DFT results

dimerized Si(100) (2×1) with a single H chemisorbed on every dimer atom, one impact of a neutral 50 eV Ar atom, incident at 75° from the normal, on a line that passes 1.98 Å from H 1.4 Å above the top and 1.01 Å from H 1.4 Å above the top, slab at 0 K; r2SCAN molecular dynamics (remark: one trajectory, not a mean); largest depth attained by Ar along the inward normal from the uppermost host atom (negative above it) -1.78 angstrom; projectile–H distance of closest approach 1.67 angstrom; projectile–Si distance of closest approach 2.34 angstrom; energy of the most energetic Si recoil in the target 0.49 eV; energy of the most energetic H recoil in the target 2.85 eV